DFT results

We ran PET-MAD-S 1.6 (machine-learned potential) on SrSn₂Bi intermetallic [#123] and found that its C44 is 18.56 GPa, its isotropic Poisson ratio (VRH) is 0.330, its longitudinal wave speed c_L in a polycrystal is 2.904 km/s, its transverse sound velocity v_t of the polycrystalline aggregate is 1.461 km/s and its θ_D^el is 157.4 K.